Task: estimate the HSE06 on r²SCAN+rVV10 geometries result for zinc blende ZnO co-doped with 16.7% Na and 16.7% Y on the cation sites (fully relaxed, single Zn₃₂Na₈Y₈O₄₈ SQS) (remark: not checked against measurements).
Answer: ΔE relative to wurtzite 31.2 meV per formula unit